GAM gives CuGaC₄P₂N₂ [Cmm2, no. 35] (remark: doubtful: it includes the strain energy of another functional's geometry) an energy of mixing ΔE_mix (reference states: CuGaC₄N₄ and CuGaC₄P₄, both in space group P4̄3m) of -33.93 meV per atom. HSE06 predicts that CuGaC₄P₃N [R3m, no. 160] (remark: doubtful: it includes the strain energy of another functional's geometry) has an energy of mixing ΔE_mix (reference states: CuGaC₄N₄ and CuGaC₄P₄, both in space group P4̄3m) of -27.74 meV per atom.